## the aqueous oxidation of the Ge-Ge bond of GeH(GeH3)2-GeH3 (a cluster model of germanium) by peracetic acid, 3 further explicit waters, etchant at 1 mol/L, one-step oxidation
ωB97M-V/SMD//B3LYP-D4 results
remark: this method missed its lab check; B3LYP-D4 and ωB97M-V disagree, so the saddle may be misplaced; probably too high, as this functional overestimates saddles with a long O-O bond; ωB97M-V's barriers for Ge and SiGe are far above those from measured etch rates
Gibbs free energy barrier at 25 °C (largest rise from the reactants or any preceding minimum): 148.7 kJ/mol
log10(k_Eyring/s⁻¹) per bond at 25 °C with 1 mol/L etchant: -13.3
log_10 of the per-bond second-order Eyring rate constant (M⁻¹ s⁻¹) at 25 °C in the dilute limit: -13.3

## aqueous cleavage of the Sn-O bond of Sn(OH)3-OZn(OH)(H2O)2 (a cluster model of an oxide of In, Ga, Zn or Sn, such as IGZO or ITO) by HF2⁻, 3 extra explicit H2O, [etchant] = 1 M, incoming ligand coordinates to the metal first
r2SCAN-D4/SMD//B3LYP-D4 results
remark: this method missed its lab check; the metal has fewer neighbors than in many solids, so may react far more easily than its film; the metal may hold too few waters; ωB97M-V's barriers on metals are below measured ones; forms with a further bridge, which can be much lower, were left out
Gibbs energy of activation at 25 °C taken as the largest increase from the reactants or any preceding minimum on or off the reaction path: 65.0 kJ/mol
log10(k_Eyring/s⁻¹) per bond at 25 °C with 1 mol/L etchant: 1.4

## cleavage of the Ga–O bond by aqueous HF₂⁻ in the Ga(OH)F(H₂O)-OGa(OH)₂(H₂O) cluster model of Ga₂O₃, 3 extra explicit H2O, [etchant] = 1 M, incoming ligand coordinates to the metal first
LC-ωPBE-D3(BJ)/SMD//B3LYP-D4 results
remark: this method missed its lab check; the metal has fewer neighbors than in many solids, so may react far more easily than its film; the metal may hold too few waters; ωB97M-V's barriers on metals are below measured ones; forms with a further bridge, which can be much lower, were left out
Gibbs free energy barrier at 25 °C (largest rise from the reactants or any preceding minimum): 35.9 kJ/mol
log10(k_Eyring/s⁻¹) per bond at 25 °C with 1 mol/L etchant: 6.5

## Si–N bond cleavage by H2O, aided by H₂PO₄⁻(aq), in the Si(NHSiH₃)₂(NH₂)-NH₂ cluster model of silicon nitride, associative attack at 1 molar etchant, with 3 more water molecules included explicitly
r2SCAN-D4/SMD//B3LYP-D4 results
remark: this method missed its lab check; ωB97M-V's Si-N barriers are far below those from measured etch rates
Gibbs free energy barrier at 25 °C (largest rise from the reactants or any preceding minimum): 52.9 kJ/mol
log10(k_Eyring/s⁻¹) per bond at 25 °C with 1 mol/L etchant: 3.5

## aqueous cleavage of the Si-N bond of Si(NH2)3-NH2 (a cluster model of silicon nitride) by NH2OH (by its O), 3 extra explicit H2O, [etchant] = 1 M, associative alternative to the lowest pathway found
ωB97M-V/SMD//B3LYP-D4 results
remark: this method missed its lab check; ωB97M-V's Si-N barriers are far below those from measured etch rates
Gibbs free energy barrier at 25 °C (largest rise from the reactants or any preceding minimum): 68.2 kJ/mol

## cleavage of the Ge–Si bond by aqueous HF₂⁻ in the GeH₂(OH)-SiH₃ cluster model of SiGe, 3 additional explicit water molecules, 1 M etchant, direct pathway without adduct formation
LC-ωPBE-D3(BJ)/SMD//B3LYP-D4 results
remark: this method missed its lab check; ωB97M-V's barriers for Ge and SiGe are far above those from measured etch rates
Gibbs free energy barrier at 25 °C (largest rise from the reactants or any preceding minimum): 161.1 kJ/mol
log10(k_Eyring/s⁻¹) per bond at 25 °C with 1 mol/L etchant: -15.4

## Si–Si bond rupture in aqueous medium with HF₂⁻ as the etching species (silicon represented by the cluster SiF₃–SiH₃), associative attack at 1 molar etchant, with 3 more water molecules included explicitly
DLPNO-CCSD(T)/CBS//B3LYP-D4 plus ωB97M-V/SMD solvation results
remark: this method missed its lab check
Gibbs free energy barrier at 25 °C (largest rise from the reactants or any preceding minimum): 66.7 kJ/mol
log10(k_Eyring/s⁻¹) per bond at 25 °C with 1 mol/L etchant: 1.1

## breaking of the silicon-silicon bond in SiH₂(OH)-SiH(SiH₃)₂ (a molecular model of silicon) by HF under aqueous conditions, associative attack at 1 molar etchant, with 3 more water molecules included explicitly
PBE0-D3(BJ)/SMD//B3LYP-D4 results
remark: this method missed its lab check
Gibbs free energy barrier at 25 °C (largest rise from the reactants or any preceding minimum): 70.9 kJ/mol
log10(k_Eyring/s⁻¹) per bond at 25 °C with 1 mol/L etchant: 0.4

## aqueous Si-C bond breaking with water as the reactant (Si(CH₂SiH₃)₂F-CH₂SiH₃ cluster for SiC or SiCO), model with 3 extra explicit waters, reacting associatively in pure water
ωB97M-V/C-PCM//B3LYP-D4 results
remark: this method missed its lab check
Gibbs free energy barrier at 25 °C (largest rise from the reactants or any preceding minimum): 191.0 kJ/mol
log10 of the pseudo-first-order Eyring rate constant per bond in s⁻¹ at 25 °C in pure water: -20.7

## aqueous cleavage of the Si-O bond of SiF3-OAs(OH)2 (a cluster model of arsenic-doped oxide) by HF with H3O⁺, 3 extra explicit H2O, [preassociated etchant] = 1 M, associative mechanism
PBE0-D3(BJ)/SMD//B3LYP-D4 results
remark: this method missed its lab check
Gibbs free energy barrier at 25 °C (largest rise from the reactants or any preceding minimum): 33.3 kJ/mol
log10 of the Eyring rate constant per bond (s⁻¹) at 25 °C and 1 M preassociated etchant: 7.0

## silicon oxidation by aqueous H₂O₂ in the cluster approximation (Si-Si bond of SiH(SiH₃)F-SiH₃), extra explicit H2O: 3, etchant: 1 mol/L, reaction type: multistep oxidation
DLPNO-CCSD(T)/CBS//B3LYP-D4 plus ωB97M-V/SMD solvation results
remark: this method missed its lab check
Gibbs free energy barrier at 25 °C (largest rise from the reactants or any preceding minimum): 80.2 kJ/mol
log10(k_Eyring/s⁻¹) per bond at 25 °C with 1 mol/L etchant: -1.3

## aqueous cleavage of the Si-O bond of Si(OSiH3)2(CH3)-OSiH3 (a cluster model of a low-k organosilicate) by HO2⁻ (keeping its O-O bond), associative attack at 1 molar etchant, with 3 more water molecules included explicitly
ωB97M-V/SMD//B3LYP-D4 results
remark: this method missed its lab check
Gibbs free energy barrier at 25 °C (largest rise from the reactants or any preceding minimum): 57.6 kJ/mol
log10(k_Eyring/s⁻¹) per bond at 25 °C with 1 mol/L etchant: 2.7
log_10 of the per-bond second-order Eyring rate constant (M⁻¹ s⁻¹) at 25 °C in the dilute limit: 2.7